Computed values

We ran r²SCAN on an O atom (bonded to 3 Ga; 3.16 Å from the defect) at an O vacancy (charge 0; the missing O was bonded to 3 Ga; nearest metals Ga at 1.7 Å, Ga at 2.2 Å, Ga at 2.2 Å, Ga at 3.4 Å and Ga at 3.5 Å) in amorphous In-Ga oxide (In:Ga = 1:5) (remark: such values missed their lab check; a learned potential made the glass; includes a lasting rearrangement of the glass) and found that its ¹⁷O quadrupole coupling C_Q (eQV_zz/h) is 5.46 MHz and its quadrupole asymmetry parameter η is 0.36.

When heavily doped Ge (Fd-3m) with Cd substituting for 0.781% of the host atoms (3.4×10²⁰ cm⁻³) (periodically repeated neutral dopants, lattice constants fixed at the undoped r2SCAN values) is calculated with r²SCAN, the average linear lattice strain if the cell were allowed to relax is 0.113 % and the linear lattice strain per unit dopant concentration is 3.32 Å^3.

We ran DD-r2SCAN on the complex formed by a Si-site vacancy and a H interstitial in zinc-blende Si0.5Ge0.5 (ordered alloy, total magnetic moment 2 μB for q = -1 and 1 μB for q = -2) (remark: the spin is unsure; such barriers missed their lab check, and real ones can be far lower) and found that its Marcus electron-capture barrier, q = -1 is 0.01 eV and its Marcus hole-capture barrier, q = -2 is 0.83 eV.

We ran DD-PBE0 on HSE06 geometries on a Rh interstitial in β-silicon nitride (charge -2, spin 1/2, about C3h symmetry, nucleus: Si with 4 N at 1.72 to 1.74 Å, 6.05 Å from the atom with the most spin, mean of 6 alike) (remark: this charge is never the stable one; the isotropic part lacks core polarization) and found that its isotropic hyperfine constant a(²⁹Si) is -2.74 MHz and its b(²⁹Si) (A∥ = a + 2b) is -0.05 MHz.

We ran LDA on Zn-Zr co-doped wurtzite Al0.75Sc0.25N with 2.08% Zn and 2.08% Zr on the cation sites (fully relaxed, single Al34Sc12ZrZnN48 SQS) (remark: the same calculation in HSE06 missed its lab check) and found that its calculated band gap (counting any defect levels) is 3.13 eV.

When a Ga atom (bonded to 4 O; 3.91 Å from the defect) at interstitial H (charge -1; as H on metal; nearest metals In at 1.7 Å, Ga at 2.4 Å, Ga at 2.9 Å, In at 2.9 Å and In at 3.2 Å) in amorphous In-Ga-Zn oxide (In:Ga:Zn = 3:1:1) is calculated with LAK on r2SCAN geometries (remark: such values missed their lab check; a learned potential made the glass; usually not the lowest form at this charge), the ⁷¹Ga quadrupole coupling constant (C_Q) is 19.8 MHz.

We ran HSE06 ΔSCF on r2SCAN geometries on N on S's site next to Ti on Mo's site in 2H-MoS2 [P63/mmc] (2H polytype, at the measured lattice, charge -1, atom: Mo with 1 N at 1.98 Å and 5 S at 2.40 to 2.43 Å, 2.0 Å from the defect) (remark: such values missed their lab check, which had only other elements) and found that its Mo 3d core-level binding energy shift from the defect-free crystal is -0.47 eV.

When the reaction O-W(NtBu)2(NMe2)* + H2O + H2O → O-W(NtBu)2(OH)* + HNMe2 + H2O (co-reactant's ligand exchange; following O-H* + W(NtBu)2(NMe2)2 → O-W(NtBu)2(NMe2)* + HNMe2; the grafted W is bonded to one O of the surface) on α-cristobalite SiO2(101) with a single-silanol surface concentration of 4.9 × 10¹⁴ cm⁻² (simulation cell of area 1.63 nm²) is calculated with r2SCAN+rVV10, the top of the slab's occupied states referenced to vacuum before the step is -5.58 eV, the E_LUMO − E_vac of the slab before reaction is -1.39 eV and the Δμ_⊥ per cell (TS minus unreacted surface, positive toward vacuum) is 0.28 e Å.

We ran PBE0-D3(BJ)/SMD//B3LYP-D4 on aqueous-phase rupture of the Si–O linkage by H3PO4 in tin silicate modeled as the cluster SiF3-OSn(OH)3 (extra explicit waters: 3, etchant: 1 M, mechanism: associative) (remark: this method missed its lab check; includes the metal's uptake of water; the metal may hold too few waters; forms with a further bridge, which can be much lower, were left out) and found that its G(reactant complex) − G(separated reactants) at 25 °C is -45.9 kJ mol⁻¹, its relative Gibbs energy of TS1 (Si-O formation, 25 °C, separated reactants taken as zero) is -6.7 kJ mol⁻¹, its Gibbs free energy at 25 °C of adduct intermediate Int1 referenced to the infinitely separated reactants is -35.5 kJ mol⁻¹, its ΔG(separated reactants → TS2) at 25 °C with 2 H transfers in TS2 is -9.1 kJ mol⁻¹, its Gibbs free energy change from the separated reactants to the second intermediate, an adduct, at 25 °C is -19.2 kJ mol⁻¹ and its free-energy change at 25 °C on going from the isolated reactants to the third transition state (formation of the Si-O bond) is -6.4 kJ mol⁻¹.

We ran DD-PBE0 on HSE06 geometries on Ti at the Ga position in cubic gallium phosphide (charge -1, spin 1, about Td symmetry, nucleus: P with 3 Ga at 2.33 Å and 1 Ti at 2.45 Å, 2.45 Å from the atom with the most spin, mean of 4 alike) and found that its Voronoi atomic spin population ρ is 0.031 electrons.

When the complex formed by Y at the Ge position and a H interstitial in α-quartz germanium dioxide [P3121] (charge +1, spin 1/2, about C1 symmetry, nucleus: O with 1 Ge at 1.79 Å and 1 Y at 3.03 Å, with the most spin) is calculated with PBEsol on HSE06 geometries (remark: a lower, rearranged state exists), the ¹⁷O isotropic hyperfine coupling constant is -18.7 MHz, the A_dip(¹⁷O) (A∥ = A_iso + 2A_dip) is -117 MHz, the C_Q(¹⁷O) is -11.5 MHz and the Voronoi atomic spin population ρ is 0.816 electrons.

We ran transition-state theory on r2SCAN+rVV10 on a single In adatom at a close-packed step of Ag(100) (remark: this method missed its lab check on barriers) and found that its hopping rate per path along the step edge, at its foot, at 25 °C is 2.8e+08 s⁻¹, its hopping rate per path along the step edge, at its foot, at 100 °C is 1.7e+09 s⁻¹, its hopping rate per path along the step edge, at its foot, at 250 °C is 1.3e+10 s⁻¹ and its hopping rate per path along the step edge, at its foot, at 400 °C is 4e+10 s⁻¹.

We ran HSE06 on r2SCAN geometries on substitutional Pd on the Si site at the 90° Shockley partial dislocation in Si (silicon) [Fd-3m] (Burgers vector 1/6⟨112⟩, line along ⟨110⟩, glide plane (111), core structure: glide set, with the double-period reconstruction, one defect per 15.4 Å of line) (remark: the same calculation in r2SCAN missed its lab check) and found that its segregation energy to the dislocation for charge state 0, sign chosen so that positive means attraction is 1.31 eV and its segregation energy to the dislocation for charge state -1, sign chosen so that positive means attraction is 1.37 eV.

When the complex formed by B at the Mg position and an O-site vacancy in MgO (magnesium oxide) [Fm-3m] (net charge +2, electron spin 1/2, roughly Cs local symmetry) is calculated with DD-PBE0 on HSE06 geometries, the N↑ − N↓ summed over all B atoms is 0.02 electrons, the N↑ − N↓ summed over all Mg atoms is 0.74 electrons and the N↑ − N↓ summed over all O atoms is 0.24 electrons.

When the edge-site Si(OH)2-Si bond of a Si10 cluster model of H-terminated Si(100), oxidized in water by H2O2 + F⁻ (stepwise oxidation by 1 molar preassociated etchant with 3 added explicit waters) is calculated with ωB97M-V/SMD//B3LYP-D4 (remark: this method missed its lab check), the Gibbs free energy barrier at 25 °C (largest rise from the reactants or any preceding minimum) is 61.0 kJ mol⁻¹ and the log₁₀(k_TST/s⁻¹) per bond (25 °C, [preassociated etchant] = 1 M) is 2.1.

When an O atom (bonded to 2 In and 2 Zn; 3.10 Å from the defect) at an O vacancy (charge +2; the missing O was bonded to 2 In and 2 Zn; nearest metals Zn at 2.1 Å, Zn at 2.3 Å, In at 2.4 Å, In at 2.4 Å and Zn at 2.8 Å) in amorphous In-Zn-O with In:Zn = 1:2 is calculated with HSE06 on r2SCAN geometries (remark: such values missed their lab check; a learned potential made the glass; includes a lasting rearrangement of the glass), the ¹⁷O quadrupole coupling C_Q (eQV_zz/h) is -3.64 MHz.

When the complex formed by Sn at the Hf position and W at the Hf position in baddeleyite-type hafnium oxide (charge +1, spin 1/2, about C1 symmetry, nucleus: O with 1 W at 2.01 Å and 2 Hf at 2.17 to 2.24 Å, 2.01 Å from the atom with the most spin) is calculated with r2SCAN on HSE06 geometries (remark: in a test radical the isotropic part was over 25% off the all-electron value), the ¹⁷O isotropic hyperfine coupling constant is -3.59 MHz and the A_dip(¹⁷O) (A∥ = A_iso + 2A_dip) is -6.32 MHz.

When the product complex of the gas-phase silylation Sc(Me-amd)Cp2 + SiH4 → Sc(Me-amd)(SiH3)Cp + CpH (singlet; Me-amd: N,N'-dimethylacetamidinate) is calculated with ωB97X-D3(BJ), the separation of the hydrogen and carbon atoms between which the reaction forms a bond is 1.11 angstrom and the H-C Mayer bond order (bond formed by the reaction) is 0.90.

When an O atom (bonded to 4 In; 2.48 Å from the defect) at an O vacancy (charge +2; the missing O was bonded to 4 In; nearest metals In at 2.1 Å, In at 2.1 Å, In at 2.6 Å, In at 3.0 Å and In at 3.5 Å) in amorphous-phase In2O3 is calculated with r²SCAN (remark: not checked against measurements; a learned potential made the glass; without the cell's charged background, about 0.2 eV higher per unit of positive charge; with the core hole its sign may differ), the initial-state O 1s core-level binding energy shift relative to the O average in the defect-free film is 0.45 eV and the initial-state ΔBE(O 1s) vs. the same atom without the defect is 0.30 eV.

We ran rev-vdW-DF2 on the reaction MoCp2Cl2(g) + 5/4 H2O(g) → Mo(s) + 7/4 CpH(g) + 5/4 CO(g) + 2 HCl(g) (remark: this method missed its lab check, putting depositions too far uphill) and found that its electronic reaction energy ΔE_r is 3.14 eV, its ΔG_rxn (200 °C, each gas at 1 bar) is 0.67 eV, its ΔG_rxn (300 °C, each gas at 1 bar) is 0.23 eV and its ΔG_rxn (400 °C, each gas at 1 bar) is -0.21 eV.

We ran HSE06 ΔSCF on r2SCAN+rVV10 geometries on a C atom (bonded to 3 H and Al; C-Al 1.95 Å) of intact adsorbed AlMe2Cl on bare GaAs(110) (coverage 0.74 per nm²) (remark: not checked against measurements) and found that its shift in C 1s binding energy from that of C bonded to 3 H and Al in gas-phase dimethylaluminum chloride (DMAC) is -1.74 eV.

We ran r²SCAN on interstitial F at the θ-CuAl2 (112)[1-10] symmetric tilt grain boundary (segregant areal density 1.21 nm^-2) (remark: may include another fault beside the boundary; a lower structure may exist) and found that its shortest F-Al contact is 1.78 angstrom and its solute-induced expansion normal to the boundary (relative to the clean boundary) is 0.10 angstrom.

We ran HSE06 on a V_O carrying 2 extra H atoms near the amorphous Al2O3/orthorhombic Hf0.5Zr0.5O2(100) interface (0.7 Å from interface 1 on the amorphous Al2O3 side) (remark: one site in one model; a metastable level; the passivant doesn't stay bonded at the defect; this method missed its lab check) and found that its trap level E_t(+4/+3) referenced to E_V of orthorhombic Hf0.5Zr0.5O2 is 4.20 eV and its trap level E_t(+3/+2) referenced to E_V of orthorhombic Hf0.5Zr0.5O2 is 1.10 eV.

We ran RPBE on r2SCAN geometries on Li diffusion by exchange with a vacancy in ScAl [Pm-3m] (Al-substitutional, in a pair with V_Al, rich limits at Δμ_i = 0 or zero vacancy formation energy, whichever is reached first, without other compounds) (remark: the same calculation in r2SCAN missed its lab check; the whole cell distorts, so it may depend on the cell's size; an upper bound; diffusion in real samples may be far faster) and found that its activation energy of diffusion with equilibrium vacancies, Sc-rich is 2.99 eV and its activation energy of diffusion with equilibrium vacancies, Al-rich is 3.85 eV.